formula, case, functional, remark, energy of the adsorbed products relative to the separated reactants [eV]
bare Ru(0001), "reaction HfCp(NMe2)3 → C11H22HfN3* + H* (by C-H scission; HfCp(NMe2)3 = (cyclopentadienyl)tris(dimethylamido)hafnium) at a full inhibitor layer of pivalic acid (bound by tBuCOOH → C5H9O2* + ½ H2; 3.8 per nm²), 1.57 nm² cell", rev-vdW-DF2//r²SCAN+rVV10, "not checked against measurements; a product has no bond to the surface, and might desorb", 0.28